First-principles data

rev-vdW-DF2 run on SnPtS4 (P2/m) finished: harmonic average of the effective mass of holes over crystal directions = 0.436 m₀
DFT (PBEsol) run on Bi5SbSeTe8, 2D sheet, +1% equibiaxial in-plane strain finished: harmonic average of the effective mass of holes over crystal directions = 0.594 m₀, strain energy Es = 1.392 meV atom⁻¹, avg. in-plane σ2D (tension > 0) = 0.704 N/m
rSCAN run on Tl3AsO3 (R3m) finished: harmonic average of the effective mass of holes over crystal directions = 1.029 m₀
GLLB-SC run on vacancy-ordered double perovskite K2PtBr6 (remark: doubtful) finished: harmonic average of the effective mass of holes over crystal directions = 1.219 m₀